{"formula": "Ga₂Al₅Sb₇", "sg": "R3m, no. 160", "case": "+2% biaxial (0001) strain at constant perpendicular cell length", "xc": "r²SCAN", "mean electron mass [m_e]": 0.10}
{"formula": "In₅Al₂Sb₇", "sg": "I4̄m2, no. 119", "case": "keeping the Ga₅Al₂Sb₇ lattice", "xc": "PBEsol", "mean electron mass [m_e]": 0.21}
{"formula": "PbF₄", "sg": "C2/c, no. 15", "xc": "r2SCAN+D3(BJ)", "mean electron mass [m_e]": 0.48}
{"formula": "InGaMgSe₄", "sg": "R3m, no. 160", "xc": "SCAN+rVV10", "remark": "doubtful: the gap is so narrow that the bands may be inverted", "mean electron mass [m_e]": 0.12}
{"formula": "Al5N3As2", "sg": "C2", "xc": "HSE06", "mean electron mass [m_e]": 0.29}
{"formula": "Al4SiC4", "sg": "P63mc", "case": "at 1.5 GPa", "xc": "PBEsol+D3(BJ)", "mean electron mass [m_e]": 0.32}
{"formula": "Pb₂Mg₅S₄Se₃", "sg": "R3m, no. 160", "xc": "MS1", "mean electron mass [m_e]": 1.05}
{"formula": "Fe₂As₂TeSe", "sg": "P1̄, no. 2", "xc": "r2SCAN+rVV10", "remark": "doubtful", "mean electron mass [m_e]": 1.19}